YSr4Se5 in I4/m, no. 87 / r2SCAN+rVV10 / CIELAB lightness 40 / a* coordinate in CIELAB color space -2 / CIELAB b* (+ yellow, − blue) -10 / C*ab 10